When the reaction [C2H6N]* + MoO2Br2 → Br* + [C2H6N]MoO2Br* at a full inhibitor layer of bis(dimethylamino)dimethylsilane (bound by SiMe2(NMe2)2 → SiC4H12N* + C2H6N*; 1.3 per nm²) on clean W(110) (1.48 nm² of surface per supercell) is calculated with r²SCAN+rVV10, the reacting Mo-N distance at the transition state is 3.14 Å, the reacting Mo-Br distance at the transition state is 3.51 Å and the reacting Br-W distance at the transition state is 2.61 Å. We ran r²SCAN+rVV10 on the reaction [C2H6N]* + MoO2Cl2 → Cl* + [C2H6N]MoO2Cl at a full inhibitor layer of (dimethylamino)trimethylsilane (bound by SiMe3(NMe2) + F* → C2H6N* + SiC3H9F; 2.5 per nm²), less one molecule per cell, on amorphous HfO2 with 6.7 F per nm² (1.19 nm² cell) (remark: one patch of a glass that a learned potential made; the slab has a lower form) and found that its reacting Mo-N distance at the transition state is 2.27 Å, its reacting Cl-Hf distance at the transition state is 2.67 Å, its reacting Mo-Cl distance at the transition state is 2.40 Å and its reacting N-Hf distance at the transition state is 3.09 Å.